Simulation summary

HSE06 hybrid DFT run on perovskite CuKF3 (I4/mcm) finished: computed energy band gap = 4.58 eV